Computed values

Crystal, Symmetry, System, Method, Remark, Result, experiment
NbTi3CN3, R3m, "neutral v_Ti (site 3 of 3), calculated in a cell of 32 atoms", DFT-PBEsol, -, density of states within about 0.4 eV of the Fermi level 0.341 states/eV per atom, -
Ru, Fm-3m, "(111) surface, 8.7 Å film", RPBE, -, work function 4.8 eV, "Ru (hcp, P63/mmc): work function = 4.52 eV (photoelectric)"
Sn2Si3CGe4, Imm2, -, AM05, -, density of states within about 0.4 eV of the Fermi level 0.134 states/eV per atom, -
SnGeSi3, R3m, "Sb substituting for Sn (site 2 of 2), 1 in 6", DFT-r2SCAN, doubtful, density of states within about 0.4 eV of the Fermi level 0.143 states/eV per atom, -
AgNaClBr, R3m, "neutral Na_Ag, calculated in a cell of 28 atoms", PW91, -, computed widest gap near the Fermi level 2.348 eV; computed gap between filled and empty levels 2.348 eV, -
TiTlAsSe5, P-1, -, DFT-PBEsol, doubtful, mean electron mass 0.85 m_e, -
HfWSe4, P1, -, r2SCAN+D3(BJ), -, computed band gap 0.0 eV, -
CuPt-ordered In0.5Ga0.5As, -, "S_As (next to 1 Ga and 3 In), 1 in every 14 substituted", MACE-MPA-0 (machine-learned potential), -, substitution energy -0.4 eV, -
FeMn2Ge(100) slab, Ama2, film thickness 8.2 Å, DFT-PBEsol, -, mean distance to the nearest neighbour 2.423 Å; distance between the film's outermost nuclei 6.538 Å; shortest distance between two atoms 2.353 Å, -
Na3Bi, Fm-3m, "(110) surface, 5.4 Å film", DFT-PBE, -, ionization energy 3.2 eV, -
FeMnSSe, Pmm2, -, rVV10, doubtful, net moment 0.3 μB/atom, -
WSSe, Pm, -, r2SCAN+rVV10, -, energy of formation -0.8 eV/atom, -
ordered MoS0.5SeTe0.5, P3m1, -, r2SCANh, -, computed widest gap near the Fermi level 1.001 eV; computed gap between filled and empty levels 1.001 eV, -
Ga4Ru3(001) slab, C2/m, film thickness 4.8 Å, DFT-r2SCAN, -, computed band gap 0.0 eV, -
Ba4I5Cl3, Pm, -, DFT (LDA), -, mean distance from Cl to its 12 nearest neighbours 3.677 Å; mean distance from I to its 12 nearest neighbours 3.790 Å, -
ordered Zr0.5Ti0.5N, R-3m, -, DFT (LDA), -, density of states within about 0.4 eV of the Fermi level 0.405 states/eV per atom, -